Fe2Pd3Au (P4/mmm, no. 123), ferromagnetic (100) planes stacked antiferromagnetically by GGA-PBEsol → density 12.34 g/cm³, mean distance to the nearest neighbour 2.619 Å